Computed values

DFT-HSE06 run on monoclinic zirconia, complex of a lanthanum-for-zirconium substitution and a lanthanum-for-zirconium substitution, charge -1, spin 1/2, about C1 symmetry, nucleus: Zr with 7 O at 2.05 to 2.27 Å, 2.18 Å from the atom with the most spin (remark: this charge is never the stable one; the isotropic part is numerically unsure by about 3 MHz; the isotropic part lacks core polarization) finished: ⁹¹Zr Fermi contact term A_iso = 10.7 MHz
DFT-HSE06 run on ordered Hf₀.₅Zr₀.₅O₂ in Pc, complex of a hydrogen interstitial and a magnesium-for-hafnium substitution, polar orthorhombic phase, Hf and Zr in alternate (001) planes, charge 0, spin 1/2, about C1 symmetry, nucleus: Zr with 7 O at 2.02 to 2.28 Å, 2.27 Å from the atom with the most spin (remark: this charge is never the stable one; the isotropic part is numerically unsure by about 3 MHz; the isotropic part lacks core polarization) finished: ⁹¹Zr Fermi contact term A_iso = 8.72 MHz